{"compound": "Zn2SnSiP4", "space_group": "I-4", "system": "Zn(i)", "method": "the study of a defect (r2SCAN, against HSE06's band edges)", "ΔHf of the defect at EF = E_VBM + Eg/2 in its most favorable growth limit [eV]": 2.42, "energy to form the interstitial from its elemental reservoir at a mid-gap Fermi level [eV]": 2.28}
{"compound": "4H-SiC", "space_group": "P63mc", "system": "Cr(Si)", "method": "the study of a defect (r2SCAN, against HSE06's band edges)", "ΔHf of the defect at EF = E_VBM + Eg/2 in its most favorable growth limit [eV]": 1.84, "ΔHf of the defect at EF = E_VBM + Eg/2 on its energetically preferred site, in its most favorable growth limit [eV]": 1.81}
{"compound": "In4GeS4", "space_group": "Pa-3", "system": "N(Ge)", "method": "the study of a defect (r2SCAN, against HSE06's band edges)", "ΔHf of the defect at EF = E_VBM + Eg/2 in its most favorable growth limit [eV]": 2.82}
{"compound": "Nd3NSe3", "space_group": "Pnma", "system": "As on Se's site", "method": "the study of a defect (r2SCAN+rVV10, against HSE06's band edges)", "ΔHf of the defect at EF = E_VBM + Eg/2 in its most favorable growth limit [eV]": 1.22}
{"compound": "wurtzite InP", "space_group": "P63mc", "system": "Pd(In)", "method": "the study of a defect (r2SCAN, against HSE06's band edges)", "ΔHf of the defect at EF = E_VBM + Eg/2 in its most favorable growth limit [eV]": 2.49}
{"compound": "MgCdS2", "space_group": "P-4m2", "system": "Tl(Mg)", "method": "the study of a defect (r2SCAN, against HSE06's band edges)", "ΔHf of the defect at EF = E_VBM + Eg/2 in its most favorable growth limit [eV]": 0.27}
{"compound": "Sb2Te3", "space_group": "R-3m", "system": "Co(Sb)", "method": "the study of a defect (r2SCAN+rVV10, against HSE06's band edges)", "ΔHf of the defect at EF = E_VBM + Eg/2 in its most favorable growth limit [eV]": 0.53, "ΔHf of the defect at EF = E_VBM + Eg/2 on its energetically preferred site, in its most favorable growth limit [eV]": 0.53}
{"compound": "CaZnOS", "space_group": "P63mc", "system": "N(S)", "method": "the study of a defect (r2SCAN, against HSE06's band edges)", "ΔHf of the defect at EF = E_VBM + Eg/2 in its most favorable growth limit [eV]": 1.70}
{"compound": "K4ZrO4", "space_group": "P-1", "system": "interstitial H", "method": "the study of a defect (r2SCAN+rVV10, against HSE06's band edges)", "ΔHf of the defect at EF = E_VBM + Eg/2 in its most favorable growth limit [eV]": 0.38, "formation energy of interstitial H⁺ with the Fermi level at the valence band maximum (H2 gas reference) [eV]": -1.86}
{"compound": "Cu2Al2Se3S", "space_group": "C2", "system": "O(i)", "method": "the study of a defect (r2SCAN, against HSE06's band edges)", "ΔHf of the defect at EF = E_VBM + Eg/2 in its most favorable growth limit [eV]": 1.93, "energy to form the interstitial from its elemental reservoir at a mid-gap Fermi level [eV]": -1.86}
{"compound": "Mg4CdSe5", "space_group": "P3m1", "system": "K on Cd's site", "method": "the study of a defect (r2SCAN+rVV10, against HSE06's band edges)", "ΔHf of the defect at EF = E_VBM + Eg/2 in its most favorable growth limit [eV]": 1.21}
{"compound": "AgHg2BS4", "space_group": "Pmn21", "system": "As(S)", "method": "the study of a defect (r2SCAN, against HSE06's band edges)", "ΔHf of the defect at EF = E_VBM + Eg/2 in its most favorable growth limit [eV]": 0.99, "ΔHf of the defect at EF = E_VBM + Eg/2 on its energetically preferred site, in its most favorable growth limit [eV]": 0.99}
{"compound": "NaLiSe", "space_group": "Pnma", "system": "As(Se)", "method": "the study of a defect (r2SCAN+rVV10, against HSE06's band edges)", "ΔHf of the defect at EF = E_VBM + Eg/2 in its most favorable growth limit [eV]": 0.55}
{"compound": "La4Bi2O9", "space_group": "P1", "system": "Sn(Bi)", "method": "the study of a defect (r2SCAN, against HSE06's band edges)", "ΔHf of the defect at EF = E_VBM + Eg/2 in its most favorable growth limit [eV]": 0.91}
{"compound": "SnSe5", "space_group": "C2/m", "system": "Ca(i)", "method": "the study of a defect (r2SCAN+rVV10, against HSE06's band edges)", "ΔHf of the defect at EF = E_VBM + Eg/2 in its most favorable growth limit [eV]": 0.64, "energy to form the interstitial from its elemental reservoir at a mid-gap Fermi level [eV]": -4.03}
{"compound": "Zr2TiO6", "space_group": "P42/mnm", "system": "Pb(Zr)", "method": "the study of a defect (r2SCAN, against HSE06's band edges, with one trapped carrier's self-interaction removed)", "ΔHf of the defect at EF = E_VBM + Eg/2 in its most favorable growth limit [eV]": 1.16}
{"compound": "Al2SiTe", "space_group": "I-42d", "system": "F(i)", "method": "the study of a defect (r2SCAN, against HSE06's band edges)", "ΔHf of the defect at EF = E_VBM + Eg/2 in its most favorable growth limit [eV]": 1.61, "energy to form the interstitial from its elemental reservoir at a mid-gap Fermi level [eV]": -3.55}
{"compound": "MgB9N", "space_group": "R-3m", "system": "As(N)", "method": "the study of a defect (r2SCAN, against HSE06's band edges)", "ΔHf of the defect at EF = E_VBM + Eg/2 in its most favorable growth limit [eV]": 2.88, "ΔHf of the defect at EF = E_VBM + Eg/2 on its energetically preferred site, in its most favorable growth limit [eV]": 2.88}
{"compound": "Ag2ZnIn2S5", "space_group": "Cm", "system": "interstitial Al", "method": "the study of a defect (r2SCAN, against HSE06's band edges)", "ΔHf of the defect at EF = E_VBM + Eg/2 in its most favorable growth limit [eV]": 2.23}
{"compound": "Cu2SiTe3", "space_group": "Cc", "system": "N(i)", "method": "the study of a defect (r2SCAN+rVV10, against HSE06's band edges)", "ΔHf of the defect at EF = E_VBM + Eg/2 in its most favorable growth limit [eV]": 3.51, "energy to form the interstitial from its elemental reservoir at a mid-gap Fermi level [eV]": 1.17}
{"compound": "cation-ordered wurtzite Zn3WN4", "system": "Ta(W)", "method": "the study of a defect (r2SCAN, against HSE06's band edges)", "ΔHf of the defect at EF = E_VBM + Eg/2 in its most favorable growth limit [eV]": 0.78, "ΔHf of the defect at EF = E_VBM + Eg/2 on its energetically preferred site, in its most favorable growth limit [eV]": 0.78}
{"compound": "MgZnTe2", "space_group": "P-4m2", "system": "N(Te)", "method": "the study of a defect (r2SCAN+rVV10, against HSE06's band edges, with one trapped carrier's self-interaction removed)", "ΔHf of the defect at EF = E_VBM + Eg/2 in its most favorable growth limit [eV]": 1.57}
{"compound": "Hg3ZnS4", "space_group": "P-43m", "system": "Br(S)", "method": "the study of a defect (r2SCAN+rVV10, against HSE06's band edges)", "ΔHf of the defect at EF = E_VBM + Eg/2 in its most favorable growth limit [eV]": -0.16}
{"compound": "GaN", "system": "Li(Ga)", "method": "the study of a defect (r2SCAN, against HSE06's band edges, with one trapped carrier's self-interaction removed)", "ΔHf of the defect at EF = E_VBM + Eg/2 in its most favorable growth limit [eV]": 3.15}
{"compound": "Ba3Mo2O9", "space_group": "R-3c", "system": "Cu(i)", "method": "the study of a defect (r2SCAN, against HSE06's band edges)", "ΔHf of the defect at EF = E_VBM + Eg/2 in its most favorable growth limit [eV]": 1.62, "energy to form the interstitial from its elemental reservoir at a mid-gap Fermi level [eV]": 1.62}
{"compound": "Be2SnGeP4", "space_group": "I-4", "system": "Hg(Ge)", "method": "the study of a defect (r2SCAN, against HSE06's band edges)", "ΔHf of the defect at EF = E_VBM + Eg/2 in its most favorable growth limit [eV]": 1.87, "ΔHf of the defect at EF = E_VBM + Eg/2 on its energetically preferred site, in its most favorable growth limit [eV]": 1.87}
{"compound": "kesterite Cu2BeSnSe4", "system": "O(i)", "method": "the study of a defect (r2SCAN, against HSE06's band edges)", "ΔHf of the defect at EF = E_VBM + Eg/2 in its most favorable growth limit [eV]": 3.59, "energy to form the interstitial from its elemental reservoir at a mid-gap Fermi level [eV]": -0.86}
{"compound": "Sc3RhO6", "space_group": "R-3", "system": "Rh(i)", "method": "the study of a defect (r2SCAN, against HSE06's band edges)", "ΔHf of the defect at EF = E_VBM + Eg/2 in its most favorable growth limit [eV]": 5.16, "energy to form the interstitial from its elemental reservoir at a mid-gap Fermi level [eV]": 5.16, "ΔHf of the defect at EF = E_VBM + Eg/2 on its energetically preferred site, in its most favorable growth limit [eV]": 5.16}
{"compound": "Ca5Ga6O14", "space_group": "Cmc21", "system": "Na(i)", "method": "the study of a defect (r2SCAN, against HSE06's band edges)", "ΔHf of the defect at EF = E_VBM + Eg/2 in its most favorable growth limit [eV]": -0.16, "energy to form the interstitial from its elemental reservoir at a mid-gap Fermi level [eV]": -1.13}
{"compound": "BaSr2O3", "space_group": "P-3m1", "system": "interstitial Al", "method": "the study of a defect (r2SCAN, against HSE06's band edges)", "ΔHf of the defect at EF = E_VBM + Eg/2 in its most favorable growth limit [eV]": -1.31, "energy to form the interstitial from its elemental reservoir at a mid-gap Fermi level [eV]": -2.38}
{"compound": "HgZn3Se4", "space_group": "Pmn21", "system": "Ag(Zn)", "method": "the study of a defect (r2SCAN+rVV10, against HSE06's band edges, with one trapped carrier's self-interaction removed)", "ΔHf of the defect at EF = E_VBM + Eg/2 in its most favorable growth limit [eV]": 0.41}
{"compound": "post-perovskite MgGeO3", "space_group": "Cmcm", "system": "C(i)", "method": "the study of a defect (r2SCAN, against HSE06's band edges)", "ΔHf of the defect at EF = E_VBM + Eg/2 in its most favorable growth limit [eV]": 4.11}